Computed values

We ran PET-MAD-S 1.6 (machine-learned potential) on cubic Pd (Fm-3m, no. 225) and found that its bulk modulus K is 174 GPa. In the lab, Pd (Fm-3m) shows a bulk modulus of 184 GPa (fcc). When a (001) film of CoP (about 11 Å thick, with B for the outermost P) is calculated with optB88-vdW, the average DOS within approximately ±0.2 eV of the Fermi level is 0.535 states/eV per atom. We ran r2SCAN on the (10-10) surface of Au2CuSn3 (P-3m1) (7.4 Å film) (remark: doubtful: it includes the strain energy of another functional's geometry) and found that its surface formation energy is 0.74 J/m^2. When monoclinic Ni3Al4 (C2/m, no. 12) is calculated with EAM (force field) (remark: without LO-TO splitting), the highest optical phonon frequency at Γ is 374 cm-1.